Ca2BN2F (Pnma) (at 300 K) was studied in r2SCAN meta-GGA, where its lattice component of thermal conductivity (κl) equals 4.5 W/m·K, its isotopically pure κph equals 4.5 W/m·K, its lattice thermal conductivity including grain-boundary scattering (100 nm grains) equals 3.7 W/m·K, its phonon thermal diffusivity equals 2.0 mm²/s, its CV equals 2.25 MJ/(m³ K) and its heat-capacity-weighted anharmonic phonon linewidth as a percentage of frequency equals 1.7. AgFeC2O6 (R-3) was studied in r2SCAN+U, where its computed band gap equals 1.54 eV.